With r²SCAN, we obtain for the (011) Ir$_2$Mg$_2$PdY$_3$Zn surface [#38] (half a layer of Mg termination above YMgPd and, on the other side, half a layer of Mg termination above Ir) an average surface energy of 1.25 J/m^2 and a tensile surface stress averaged over both faces and all in-plane directions of 0.8 N/m.
With r2SCAN+rVV10, we obtain for Ba2CuAg [R3m] a shortest Cu–Ag distance of 2.66 Å, a shortest Ba–Ag distance of 3.38 Å and a shortest Ba–Cu distance of 3.38 Å.
With r²SCAN, we obtain for the (110) filled skutterudite Fe$_4$P$_{12}$U surface (half a layer of Fe$_2$P$_2$ termination above 2 P) a surface energy γ of 1.69 J/m^2.
Calculations on the (111) Al$_{10}$Co$_2$Y surface [#63] (2 Al termination above Al) with r²SCAN yield an E$_{vac}$ − E$_F$ of 4.32 eV.
With HSE, we obtain for a complex of a Sb vacancy and an interstitial H atom in GaSb (remark: v_Sb–H_i can rearrange into a lower defect) a net spin magnetic moment m$_s$ at defect charge +2 of 0 μ_B and a net spin magnetic moment m$_s$ at defect charge 0 of 0 μ_B.
Calculations on CuIrSr$_2$ [#160] with r2SCAN+rVV10 yield a shortest Ir–Cu distance of 2.45 Å, a shortest Sr–Cu distance of 3.13 Å and a shortest Sr–Ir distance of 3.13 Å.
With r2SCAN with HSE06 band edges, we obtain for the Te self-interstitial in Bi$_2$O$_6$Te [#14] (reservoirs: phases into which the host would decompose) (remark: further charges may be stable) an energy of defect formation with the Fermi level at the gap centre of 4.90 eV.
With r2SCAN with HSE06 band edges, we obtain for As at the Si position in tetragonal S$_2$Si [#122] a zero-phonon energy for hole capture at a centre of charge -1 of 2.25 eV, a reorganisation energy λ for hole capture by a centre of charge -1 of 0.58 eV, an average vibrational quantum for hole capture by a center of charge -1 of 36 meV, a lower bound to the Huang-Rhys S factor for hole capture at a centre in charge state -1 of 16.2, a classical energy barrier for hole capture by multiphonon emission at charge -1 of 1.19 eV and a peak photon energy emitted if hole capture by the -1 charge state is radiative of 1.67 eV.